cubic Ba2YAsO6 [Fm-3m] was studied in DFT-PBEsol, where its density equals 6.54 g/cm³.

tetragonal sodium tetrafluoroaurate (NaAuF4) [I41/a] was studied in DFT-r2SCAN, where its density equals 5.78 g/cm³, its energy above competing phases equals 67 meV/atom and its cohesive energy equals 3.18 eV/atom. Measurements on NaAuF4 (KBrF4 type, I4/mcm) find a density of 5.88 g/cm³ (powder, X-ray density).

Within DFT-PBEsol, AcRh2 [Fd-3m] is found to have a density of 12.48 g/cm³ and a states at Fermi level of 0.43 per eV per atom.

Within r2SCAN+rVV10, tetragonal KMgSb [P4/nmm] is found to have a density of 3.27 g/cm³ and a cohesive energy of 2.59 eV/atom.

orthorhombic HfSeCl2 [Immm] was studied in r2SCAN+D4, where its density equals 5.14 g/cm³ and its energy above competing phases equals 225 meV/atom.

Within DFT-r2SCAN, monoclinic LaTiBO5 [P21/c] (without spin polarization) is found to have a density of 4.83 g/cm³ and a cohesive energy of 6.91 eV/atom.

cubic Sc2RhPd [Fm-3m] was studied in DFT-PBEsol, where its density equals 7.40 g/cm³ and its states at Fermi level equals 0.58 per eV per atom.

tetragonal Cu2BeSiS4 [I-42m] was studied in DFT-r2SCAN, where its density equals 3.66 g/cm³, its energy above competing phases equals 35 meV/atom and its cohesive energy equals 4.21 eV/atom.

Within DFT-r2SCAN, tetragonal Ca2Po5Te [P4/mmm] is found to have a density of 7.18 g/cm³, an energy above competing phases of 134 meV/atom, a cohesive energy of 2.93 eV/atom and a states at Fermi level of 0.29 per eV per atom.

Within DFT-r2SCAN, triclinic Mg5CdTe2O12 [P1] is found to have a density of 4.93 g/cm³, an energy above competing phases of 14 meV/atom and a cohesive energy of 4.57 eV/atom.

Within DFT-r2SCAN, trigonal PbLaSbO6 [P312] is found to have a density of 6.98 g/cm³, an energy above competing phases of 6 meV/atom and a cohesive energy of 4.96 eV/atom.

ThAg2As2 [P-3m1] was studied in DFT-r2SCAN, where its density equals 8.69 g/cm³, its energy above competing phases equals 21 meV/atom and its cohesive energy equals 4.20 eV/atom.

Within DFT-r2SCAN, cubic LaCu2In [Fm-3m] is found to have a density of 7.86 g/cm³, an energy above competing phases of 62 meV/atom, a cohesive energy of 3.82 eV/atom and a states at Fermi level of 0.36 per eV per atom.

hexagonal NdPt4B [P6/mmm] was studied in r2SCAN+rVV10, where its density equals 15.89 g/cm³, its energy above competing phases equals 0 meV/atom and its states at Fermi level equals 0.29 per eV per atom.

monoclinic La2AgSeBr5 [Pm] was studied in DFT-r2SCAN, where its density equals 5.64 g/cm³, its energy above competing phases equals 57 meV/atom and its cohesive energy equals 4.10 eV/atom.

Within DFT-r2SCAN, rhombohedral ordered Cs0.5Li0.5Sn [R-3m] is found to have a density of 4.42 g/cm³, an energy above competing phases of 50 meV/atom, a cohesive energy of 2.53 eV/atom and a states at Fermi level of 0.03 per eV per atom.

Ca3NiGa3Ge2 [P-62m] was studied in DFT-PBE, where its density equals 4.87 g/cm³, its energy above competing phases equals 45 meV/atom, its cohesive energy equals 3.39 eV/atom and its states at Fermi level equals 0.33 per eV per atom.

Within DFT-r2SCAN, tetragonal TbFeN2 [P4/mmm] is found to have a density of 8.57 g/cm³, an energy above competing phases of 23 meV/atom and a states at Fermi level of 0.08 per eV per atom.

Within DFT-r2SCAN, rhombohedral LiNbMoO6 [R3] is found to have a density of 4.59 g/cm³ and a cohesive energy of 5.86 eV/atom.

Within DFT-PBEsol, trigonal Cs2Li5P2 [P-3m1] is found to have a density of 2.68 g/cm³ and a states at Fermi level of 0.25 per eV per atom.

Within DFT-r2SCAN, Ni2CuAgSn4 [P-3m1] is found to have a density of 8.45 g/cm³, an energy above competing phases of 22 meV/atom, a cohesive energy of 3.72 eV/atom and a states at Fermi level of 0.38 per eV per atom.

Within DFT-r2SCAN, Li2ThP2 [P-3m1] is found to have a density of 4.92 g/cm³ and a cohesive energy of 4.40 eV/atom.

tetragonal Ti2GaSb3 [P-4m2] was studied in DFT-r2SCAN, where its density equals 7.24 g/cm³, its energy above competing phases equals 40 meV/atom, its cohesive energy equals 3.72 eV/atom and its states at Fermi level equals 0.42 per eV per atom.

Within r2SCAN+rVV10, monoclinic La4N2Se3 [C2/c] is found to have a density of 6.01 g/cm³, an energy above competing phases of -64 meV/atom and a cohesive energy of 6.00 eV/atom.